Simulation summary

When an O atom (bonded to 3 In and 1 Zn; 3.21 Å from the defect) at interstitial H (charge +1; as a hydroxyl; nearest metals In at 2.6 Å, In at 2.7 Å, In at 2.8 Å, Ga at 2.8 Å and Zn at 2.9 Å) in a-InGaZnO4 (cooling rate 270 K/ps) is calculated with DFT-r2SCAN (remark: not checked against measurements; a learned potential made the glass; includes a lasting rearrangement of the glass; without the cell's charged background, about 0.2 eV higher per unit of positive charge; with the core hole its sign may differ), the initial-state O 1s binding-energy shift (relative to its element's mean in the defect-free film) is 0.04 eV and the initial-state O 1s binding-energy shift (relative to the same atom without the defect) is 0.14 eV.